With PBEsol, we obtain for neutral antisite Cu on the Co sublattice in IrCoCu2Al6 (P3m1) (40-atom cell, from the pure elements) a defect formation enthalpy ΔHf of 0.59 eV.

Calculations on La3CoAl3Sn2 (10-10) (P-62m) (6.4 Å film) with PBEsol (remark: doubtful) yield a density of states N(E) averaged over approximately EF ± 0.2 eV of 0.788 states/eV per atom.